With DFT-r2SCAN, we obtain for cubic Sn₃Ca (#221) a density of 6.18 g/cm^3, a cohesive energy of the solid of 3.32 eV per atom and a DOS at EF of 0.236 per eV per atom. In the lab, Sn3Ca (Pm-3m) shows a density of 6.01 g/cm³ (273 K).
With r2SCANh, we obtain for orthorhombic Sn₂Os (#64) a density of 11.51 g/cm^3 and an energy relative to competing phases of 172 meV per atom.
Calculations on orthorhombic NbHfO₄ (#65) with r2SCAN+rVV10 yield a density of 7.61 g/cm^3, an energy relative to competing phases of 105 meV per atom and a cohesive energy of the solid of 7.39 eV per atom.
With r2SCAN+U, we obtain for rhombohedral Pt₂MnMgO₆ (#146) a density of 8.45 g/cm^3 and an energy relative to competing phases of 92 meV per atom.